Crystal & System & Method & Remark & Size of its energy difference between the two domains [eV] \\
\hline
Y in place of Hf paired with a vacancy of O at the 180° domain wall on (100) in polar orthorhombic (Pca21) HfO2 & with the tetragonal pattern kept and the polar layers in register, charge +1, defect at (0.5, 0, 0.5) and (0.25, -0.25, 0.75) of the non-polar parent's cell, 3-fold O site, one defect per 51 Å² of wall & r2SCAN+rVV10 & not checked against measurements; uncorrected for its images' field, which can attract the wall & 0.150 \\
Y_Hf–V_O complex at the 180° (010) domain wall in orthorhombic Pca2_1 Hf0.5Zr0.5O2 & one defect pair of net charge +1 per 53 Å² of wall, located at (0, 0, 0) and (0.25, -0.25, -0.25) of the non-polar parent cell, 3-coordinate oxygen site, cation species alternating plane by plane along c, tetragonal pattern conserved, polar layers in registry & r2SCAN on r2SCAN+rVV10 geometries & not checked against measurements; uncorrected for its images' field, which can attract the wall; the defect changes its form as the wall passes & 0.076 \\
Y_Zr–V_O complex at the 180° (010) domain wall in orthorhombic Pca2_1 ZrO2 & for a complex in the +1 charge state at (0, 0, 0) and (-0.25, -0.25, 0.25) of the nonpolar parent cell, 3-fold oxygen site, one complex per 54 Å² of Pbca-like wall, tetragonal distortion inverted, polar layers in registry & PBEsol on r2SCAN+rVV10 geometries & not checked against measurements; uncorrected for its images' field, which can attract the wall; the defect changes its form as the wall passes & 0.001 \\
Al in place of Hf paired with a vacancy of O at the 180° domain wall on (010) in polar orthorhombic (Pca21) Hf0.5Zr0.5O2 & with the tetragonal pattern kept and the polar layers in register, cations ordered in planes that alternate along c, charge +1, defect at (0, 0, 0) and (0.25, -0.25, 0.25) of the non-polar parent's cell, 3-fold O site, one defect per 53 Å² of wall & PBEsol on r2SCAN+rVV10 geometries & not checked against measurements; the defect partly reverses its neighbours; uncorrected for its images' field, which can attract the wall & 0.638 \\
lanthanum on the hafnium sublattice at the 90-degree head-to-tail (011) domain wall in Pca21-phase HfO2 & b↔c twin, operation (a,c,b), charge state -1, defect at (0.5, 0.5, 0) in the nonpolar parent cell, one defect per 74 Å² of domain wall & r2SCAN+rVV10 & not checked against measurements; the two domains differ here, though by symmetry they shouldn't; the periodic cell distorts the wall's potential step; uncorrected for its images' field, which can attract the wall & 0.070 \\
Al in place of Hf paired with a vacancy of O at the head-to-tail 90° domain wall on (011) in polar orthorhombic (Pca21) HfO2 & a twin that exchanges b and c, by the operation (a,c,b), charge +1, defect at (0, 0, 0) and (0.25, -0.25, -0.25) of the non-polar parent's cell, 3-fold O site, one defect per 74 Å² of wall & r2SCAN on r2SCAN+rVV10 geometries & not checked against measurements; the periodic cell distorts the wall's potential step; uncorrected for its images' field, which can attract the wall & 0.001 \\
O-site vacancy at the (010)-plane 180° domain wall in Pca2₁ orthorhombic HfO2 & with the tetragonal pattern kept and the polar layers in register, at -1% biaxial strain across the polar axis, charge +2, defect at (0.25, 0.25, 0.25) of the non-polar parent's cell, 4-fold O site, one defect per 53 Å² of wall & LDA on r2SCAN+rVV10 geometries & not checked against measurements; uncorrected for its images' field, which can attract the wall & 0.003 \\
O-site vacancy at the (100)-plane 180° domain wall in Pca2₁ orthorhombic Hf0.5Zr0.5O2 & with the tetragonal pattern reversed and the polar layers in register, cations ordered in planes that alternate along c, charge +1, defect at (0.25, 0.75, 0.25) of the non-polar parent's cell, 3-fold O site, one defect per 51 Å² of wall & PBEsol on r2SCAN+rVV10 geometries & not checked against measurements; uncorrected for its images' field, which can attract the wall & 0.005 \\